Calculated properties

- BeZn2Hg2Te5 (P1): HSE06 mixing energy relative to BeZn4Te5 and BeHg4Te5 in the I-4 structure 4.034 meV atom⁻¹